DFT results

r2SCAN gives HgF2 (mercuric fluoride) in No. 62 an average electron effective mass of 0.25 m_e.
r2SCAN predicts that LuGaF6 in No. 148 has an average electron effective mass of 0.55 m_e.
r2SCAN gives Sr8RuRhO12 in No. 148 (remark: doubtful) an average electron effective mass of 6.19 m_e.
vdW-DF2 predicts that SrCu3Ge4O12 in No. 204 has an average electron effective mass of 0.29 m_e.
r²SCAN+rVV10 predicts that GaAlSe2 in P-6m2 has an average electron effective mass of 0.57 m_e.
LDA gives SiH3F (fluorosilane) in No. 14 (+0.75% shear strain between [001] and [010]) an average electron effective mass of 1.09 m_e.
r²SCAN+D3(BJ) gives MgSc2S4 (magnesium scandium sulfide) in No. 166 (on the lattice of MgAl2S4) (remark: doubtful) an average electron effective mass of 4.37 m_e.
rSCAN gives SrSiO3 (strontium metasilicate) in No. 221 (-1.5% biaxial strain in the (001) plane, other dimensions held) an average electron effective mass of 0.35 m_e.
PBEsol gives Al8N7As in Fmm2 an average electron effective mass of 0.29 m_e.
PBEsol gives Al6BAs7 in R3m an average electron effective mass of 0.10 m_e.
PBEsol predicts that YTaN2O in No. 26 (at 10 GPa) has an average electron effective mass of 1.16 m_e.
HSEsol gives C16H4Br4N4 in P-1 (+3.6% biaxial strain in the (100) plane, other dimensions held) an average electron effective mass of 3.44 m_e.
PBEsol gives Al4PAs3 in No. 38 (on the lattice of Ga4PAs3) an average electron effective mass of 0.30 m_e.
r2SCAN predicts that Y3GaO6 in No. 36 (+0.8% uniaxial strain along [100]) has an average electron effective mass of 0.48 m_e.
rSCAN gives Tl2MnF4 in No. 139 an average electron effective mass of 0.46 m_e.
PBEsol gives SbGa3S4Te2 in No. 8 an average electron effective mass of 0.79 m_e.
r²SCAN+D3(BJ) predicts that C13H10N4O5 in No. 5 (at 2 GPa) (remark: doubtful) has an average electron effective mass of 2.81 m_e.
PBEsol predicts that YAgSe2 in C2/m (-1.5% biaxial strain in the (100) plane) has an average electron effective mass of 0.88 m_e.
GLLB-SC gives HfPt2Se6 in No. 12 an average electron effective mass of 0.60 m_e.
r2SCAN gives CsNa2P in Pmmn an average electron effective mass of 0.17 m_e.
r²SCAN+D3(BJ) predicts that MgTiO3 (magnesium titanate) in No. 99 (remark: doubtful) has an average electron effective mass of 1.02 m_e.
PBEsol predicts that A-type Y2O3 in P-3m1 has an average electron effective mass of 0.77 m_e.
N12 gives Ca2BiInS5 in No. 36 (at 2 GPa) an average electron effective mass of 0.31 m_e.
LDA gives CAl4Br6O in No. 160 an average electron effective mass of 0.84 m_e.
r2SCAN gives MgZnHg2SeTe3 in Amm2 an average electron effective mass of 0.07 m_e.
PBEsol gives KLa2NbO6 in No. 146 (remark: doubtful) an average electron effective mass of 3.34 m_e.
r2SCAN gives BeZnSi2P4 in No. 39 (remark: doubtful: the gap is so narrow that the bands may be inverted) an average electron effective mass of 0.37 m_e.
vdW-DF-cx gives cubic Ba2BiTaO6 in Fm-3m an average electron effective mass of 0.70 m_e.
rSCAN predicts that CsCdCoH6 in No. 149 (at 9 GPa) has an average electron effective mass of 1.07 m_e.
rev-vdW-DF2 gives LaH2I in No. 166 an average electron effective mass of 2.11 m_e.
vdW-DF-C09 gives C24H12Cl6 in No. 2 an average electron effective mass of 2.21 m_e.
BEEF-vdW gives PbCd2SSe2 in No. 44 an average electron effective mass of 0.32 m_e.